crystal & space group & system & functional & remark & result \\
\hline
Si$_{28}$B$_{6}$P$_{4}$O$_{75}$ model of BPSG with three B and two P for every 14 Si & - & reaction B-O + H2S → B-SH + H-O of one molecule with one B-O bond, mean from a sample of 3 typical bonds & r²SCAN on r²SCAN+rVV10 geometries & barely checked against measurements; the glass is a bond-switching model; probably about 0.2 eV too low, to judge by coupled cluster on molecules; at some sites the attacked bond doesn't fully break & saddle-point energy (isolated molecule + pristine glass taken as zero) 2.16 eV; reaction barrier measured from the molecule's most stable state beside the bond 1.91 eV \\
SiO$_{2}$ film on (11$\bar{2}$0)-oriented 4H-SiC & - & O atom (bonded to 2 Si at 1.62 to 1.63 Å with an angle of 139°; 3.2 Å from the defect's centre; 3.5 Å into the amorphous SiO2 from the other interface) at interstitial C (charge -1; spin moment 1 μB; 4.5 Å into the amorphous SiO2 from the interface) in a stack & DFT-HSE06 & one small model of the interface & ground-state IAO charge of O -0.92 e \\
α-Al$_{2}$O$_{3}$ & - & interstitial Mn (Mn$_{i}$), orientation-averaged, defect charge +3, spin moment 2 μ$_{B}$, neglecting scattering by free electrons and holes & r²SCAN + T-matrix and Boltzmann transport & this method missed its lab check on dopants that give free carriers; the defect's scattering is probably a little low; leaves out scattering by the defect's spin or reorientation & defect concentration at which κ$_{latt}$(300 K) is 10% below its defect-free value 2.4e+19 cm⁻³; defect concentration at which κ$_{latt}$(300 K) is 50% below its defect-free value 3.7e+20 cm⁻³ \\
the gas-phase dissociative electron attachment e⁻ + BMe2(dmp) → BMe(dmp) + CH3⁻ & - & dmp: 3-dimethylaminopropyl & PBE0-D3(BJ)//ωB97X-D3(BJ) & not checked against measurements & thermodynamic threshold energy at 0 K 3.95 eV \\
first intermediate of Si-O bond cleavage in the SiO$_{2}$ cluster model Si(OSiH$_{3}$)(OH)F-OSiH$_{3}$ by H$_{3}$PO$_{4}$ in the presence of H$_{3}$O⁺ in aqueous solution & - & 3 further explicit waters, etchant at 1 mol/L, its parts already together, associative path; at this point: adduct & ωB97M-V/SMD//B3LYP-D4 & - & Si–O(leaving group) Wiberg bond index 0.70; partial charge on the central Si from IAO population analysis 1.92 e; IAO charge q(O) of the leaving atom -1.02 e \\
amorphous In-Ga-Zn oxide (In:Ga:Zn = 2:1:2) & - & O atom (bonded to 2 In and 1 Zn at 1.93 to 2.19 Å), defect-free, quenched sample 5 & HSE06 on r²SCAN geometries & such values missed their lab check; a learned potential made the glass & C_Q(¹⁷O) 5.74 MHz \\
GaS 4-layer slab, AbbA/BccB/CbbC/AccA stacking & - & site letters run upward through the stack, cations lowercase and anions uppercase & r²SCAN+rVV10 & not checked against measurements & fraction of the CBM probability density in layer 1 from the bottom 9 %; fraction of the CBM probability density in layer 2 from the bottom 41 %; fraction of the CBM probability density in layer 3 from the bottom 41 %; fraction of the CBM probability density in layer 4 from the bottom 9 % \\
gas-phase addition of HCOOH to WOF$_{4}$ to form W(HCOO)(OH)F$_{4}$ & - & - & PBE0-D3(BJ) on a saddle from the learned potential OrbMol-v2 & not checked against measurements; DFT didn't confirm this saddle & electronic energy change from the separated reactants to the transition structure on the singlet potential energy surface 8.6 kJ mol⁻¹ \\
AlN(10$\bar{1}$0) (clean surface) & - & reacted AsH3 (split into AsH2 (on Al) and H (on N)), adsorbate coverage of 1.08 per nm² & r²SCAN on r²SCAN+rVV10 geometries & other products may be lower & vacuum-level shift upon adsorption (vs. the adsorbate-free surface) -0.14 eV \\
c-BN & - & vacancy–C defect pair (V$_{B}$–C$_{B}$), charge 0, spin 1, about Cs symmetry, nucleus: N with 3 B at 1.51 to 1.52 Å, with the most spin & DFT-HSE06 & - & isotropic part of the nitrogen-14 hyperfine tensor 25.5 MHz; axial part b of the ¹⁴N hyperfine interaction (A∥ = a$_{iso}$ + 2b) 14.6 MHz; ¹⁴N quadrupole coupling constant e²qQ/h 1.66 MHz; EFG asymmetry (V$_{xx}$ − V$_{yy}$)/V$_{zz}$ 0.08; N↑ − N↓ in the atom's Voronoi cell 0.546 electrons; site-projected net spin of s character (PAW sphere) 0.025 electrons \\
amorphous Nb2O5 & - & one H2O molecule & transition-state theory on PBE0-D3(BJ) on r²SCAN+rVV10 geometries & not checked against measurements; a learned potential made the glass; for the intact gas, which may also react with the glass; uncertain by an order of magnitude or more; a real film may be far more permeable; in some cells one of the path's saddles is unconfirmed, so the barrier may be too low, or a lower path may be missing, or what the saddle joins is unconfirmed, or the barrier is only a lower bound for its path, or the energy may include a settling of the glass & log10 of the permeation coefficient in mol/(m·s·Pa) (low-pressure limit, 200 °C, median of 5 cells) -19.2; log10 of the permeation coefficient in mol/(m·s·Pa) (low-pressure limit, 400 °C, median of 5 cells) -18.1 \\
hydroxylated rutile SnO$_{2}$(110) (OH_t 4.7 nm⁻², OH_br 4.7 nm⁻²) & - & O atom (in CH4GaO; bonded to H and Ga; accepting an H bond from O, donating an H bond to O) of the adsorbed product of the step O-GaMe2* + H2O → O-GaMe(OH)* + CH4 (earlier: GaMe3 binds at O-H and loses Me as CH4), adsorbate coverage of 0.78 per nm² & HSE06 ΔSCF on r²SCAN+rVV10 geometries & not checked against measurements; the product may have lower forms & ΔBE(O 1s) vs. gas-phase H$_{2}$O (reference O bonded to 2 H) -3.28 eV \\
aqueous-phase rupture of the Si–O linkage by H$_{3}$PO$_{4}$ in titanium silicate modeled as the cluster Si(OH)$_{3}$-OTi(OH)$_{3}$ & - & 3 additional explicit water molecules, 1 M etchant, associative mechanism & r²SCAN-D4/SMD//B3LYP-D4 & this method missed its lab check; the change with temperature is unreliable; the metal has fewer neighbors than in many solids, so may react far more easily than its film; the metal may hold too few waters; forms with a further bridge, which can be much lower, were left out & log10 of the Eyring rate constant per bond (s⁻¹) at 80 °C and 1 M etchant 3.3; log10 of the Eyring rate constant per bond (s⁻¹) at 160 °C and 1 M etchant 4.6 \\
diamond cubic Si & Fd-3m & Au on Si's site next to Te on Si's site, charge +1, spin 1, about C3v symmetry, nucleus: Si with 4 Si at 2.35 to 2.36 Å, 5.92 Å from the atom with the most spin, mean of 6 alike & r²SCAN on HSE06 geometries & the ground state is unsure; the isotropic part lacks core polarization & isotropic hyperfine constant a(²⁹Si) -12.1 MHz; ²⁹Si anisotropic hyperfine parameter b (with A∥ = a + 2b) -2.33 MHz \\
MgO & - & Ga–F defect pair (Ga$_{Mg}$–F$_{O}$), charge +1, spin 1/2, about C4v symmetry, nucleus: O with 6 Mg at 2.07 to 2.14 Å, 3.67 Å from the atom with the most spin, mean of 4 alike & DD-PBE0 on HSE06 geometries & this charge is never the stable one & isotropic hyperfine parameter a for ¹⁷O -4.35 MHz; electron–nuclear dipolar coupling constant T for ¹⁷O (A∥ = A$_{iso}$ + 2T) -0.52 MHz; e²qQ/h for ¹⁷O -0.32 MHz; N↑ − N↓ in the atom's Voronoi cell 0.003 electrons \\
bare Al(111) substrate & - & ordered monolayer of the thiol C2H6S (R-SH → RS* + ½ H2, R = ethyl) & BEEF-vdW on rev-vdW-DF2 geometries & this kind of calculation missed its lab check & most favourable monolayer density in terms of energy per molecule (of 3.63, 4.15 and 4.84) 3.63 molecules/nm² \\
Ru(acac)2(CO)$_{2}$* ⟶ Ru(CH$_{3}$C(O)CHC(CH$_{2}$)O)(acac)(CO)$_{2}$* + H* over Ru(10$\bar{1}$5) at a precoverage of 5.9 Al nm⁻² & - & 1.69 nm² cell, acac: acetylacetonate & RPBE//rev-vdW-DF2 & - & transition-state energy relative to the adsorbed reactant 0.67 eV; energy of the activated complex relative to the reactant in the gas phase -0.76 eV \\
gaseous GaBr3(NHMe2) & - & name: tribromo(dimethylamine)gallium & CCSD(T)//ωB97X-D3(BJ) & not checked against measurements & vertical ionisation energy (VIE) 10.04 eV; adiabatic ionisation potential (AIP) 9.39 eV; adiabatic EA 0.78 eV; anion vertical detachment energy 2.37 eV \\
indium gallium oxide (amorphous, 3 In per 1 Ga) & - & In atom (with a share of the trapped electrons; neighbours O at 2.11, 2.17 and 2.19 Å; nearest metal In at 2.80 Å; 3.25 Å from the defect) at interstitial H (charge -1; as a hydroxyl; nearest metals In at 2.6 Å, In at 2.6 Å, In at 3.0 Å, In at 3.0 Å and Ga at 3.2 Å) & HSE06 ΔSCF on r²SCAN geometries & not checked against measurements; a learned potential made the glass; it may ionize in a larger cell; metals trap two of the electrons, and in HSE06 such forms are almost never as stable as charge +1; includes a lasting rearrangement of the glass; without the cell's charged background, about 0.2 eV higher per unit of positive charge & In 3d BE shift vs. mean In BE of the defect-free film -0.53 eV \\
zinc-blende ZnS & - & Ag-on-Zn substitution (Ag$_{Zn}$), spin-polarized, total moment 2 μB at charge state +1 and 1 μB at charge state 0 & DFT-HSE06 & - & (+1/0) defect level above the top of the valence band 0.03 eV; donor ionization energy (+1/0) 3.34 eV \\
diffusion of the pair of substitutional Sn and a vacancy on Si sites along the (211) twin boundary in C11b MoSi2 & - & - & RPBE & not checked against measurements & ΔE$_{m}$ ([1$\bar{2}$0]) 2.04 eV; ΔE$_{m}$ ([21$\bar{5}$]) 2.04 eV; migration barrier along the easiest direction, referenced to bulk 1.24 eV \\
reaction Co(EtCp)2(g) + 2 SiH3CH3(g) → CoSi2(s) + 2 cyclo[C(CHCH3)CHCHCHCH](g) + 2/7 cyclo[C(CCH2)CHCHCHCH](g) + 43/7 H2(g) & - & - & RPBE//rev-vdW-DF2 & this method missed its lab check, putting depositions too far uphill & ΔE$_{elec}$ of reaction 2.70 eV; ΔG at 200 °C with each gas at 1 bar -1.17 eV; ΔG at 300 °C with each gas at 1 bar -1.82 eV; ΔG at 400 °C with each gas at 1 bar -2.48 eV \\
amorphous In-Ga-Zn oxide (In:Ga:Zn = 2:3:1) & - & Ga atom (bonded to 4 O; 3.86 Å from the defect) at interstitial H (charge +1; as a hydroxyl; nearest metals Zn at 2.3 Å, Ga at 2.6 Å, In at 2.6 Å, In at 2.7 Å and Ga at 2.9 Å) & HSE06 on r²SCAN geometries & such values missed their lab check; a learned potential made the glass & quadrupole interaction constant C_Q of the ⁷¹Ga nucleus 10.4 MHz \\
first transition state in the aqueous cleavage of the Si-C bond of SiF3-CH2Cl (a cluster model of a low-k film, as made or after a plasma) by HF & - & 3 further explicit waters, etchant at 1 mol/L, associative path; at this point: Si-F forms, Si-O forms and H transfer & ωB97M-V/SMD//B3LYP-D4 & - & Si–C(leaving group) Wiberg bond index 0.76; partial charge on the central Si from IAO population analysis 1.91 e; IAO charge q(C) of the leaving atom -0.68 e \\